Simulation summary

compound; symmetry; system; experiment; theory; remark; K_0 [GPa]
orthorhombic CuNiY; Pmma; -; -; DFT-HSE06; -; 86
Pd3Au2Sn3; R-3m; -; -; PET-OMAD-S (machine-learned potential); -; 114
full-Heusler SnNi2Hf; Fm-3m; -; -; CHGNet 0.3.0 (machine-learned potential); -; 142
AcLaTl2Te3Se; Cm; Cm order with 50% unlike pairs; -; PET-OMat-S (machine-learned potential); -; 25
GeCoSi; Pnma; -; -; PET-OMat-S (machine-learned potential); -; 131
Pt4Cu3; I4/mmm; -; -; DFT-PBEsol; -; 233
orthorhombic Mo5Ti; Cmmm; -; -; SevenNet-l3i5 (machine-learned potential); -; 226
tetragonal NiPt2Lu; P4/mmm; -; -; BEEF-vdW; -; 152
rhombohedral AlNiAsSe; R3m; -; -; PET-OMat-S (machine-learned potential); -; 70
orthorhombic Al2GaAu2; Cmc21; -; -; DFT-PBEsol; -; 95
Nb3TaMo4; P4/mmm; -; -; DFT-HSE06; -; 239
orthorhombic Cu3Ni2Co2; Imm2; -; -; EAM (force field); -; 155
triclinic In7N3Sb2As2; P1; -; -; SevenNet-l3i5 (machine-learned potential); -; 51
tetragonal GaCd2LiS4; I-42m; -; -; MACE-MPA-0+D3(BJ) (machine-learned potential); -; 51
trigonal PtTaS3Se; P3m1; -; -; rVV10; -; 48
orthorhombic BiInTe; Pnma; -; -; PET-OMat-S (machine-learned potential); doubtful: it relaxed to a cell whose proportions differ from the given one's by over 8%; 17
antifluorite Mg2C; -; -; bulk modulus 87 GPa (cubic); optB86b-vdW; -; 95
hexagonal Al3Co2Nb3; P-62m; -; -; DFT-r2SCAN; -; 163
tetragonal ordered Mg1.5Hg0.5Ag; P4/mmm; -; -; SevenNet-0 (machine-learned potential); -; 54
orthorhombic Ga2Ba3Ge2; Immm; -; -; HISS; -; 38
La2Cr3Si; P63/mmc; -; -; DFT-PBEsol; -; 60
rhombohedral Co3RuW2; R-3m; -; -; PET-OMat-S (machine-learned potential); -; 254
orthorhombic VPbO3; Pnma; same cell size and shape as CaVO3; -; DFT-PBEsol; -; 294
orthorhombic ordered Cd0.25Hg0.5Zn0.25S; Ama2; -; -; SevenNet-0 (machine-learned potential); -; 52